Computed values

When ordered In<sub>0.2</sub>Ga<sub>0.8</sub>As [I-4m2, tetragonal] (-2% equibiaxial strain in (110)) is calculated with PBEsol, the lattice strain perpendicular to the (110) planes is 1.877 %.